First-principles data

α-Ge, Ti_Ge center by hybrid DFT (HSE06) → displacement of the Ti atom from the lattice site (charge 0) 0.22 Å, distance from the Ti atom to its nearest neighbour, Ge (charge -1) 2.48 Å, displacement of the Ti atom from the lattice site (charge -1) 0.18 Å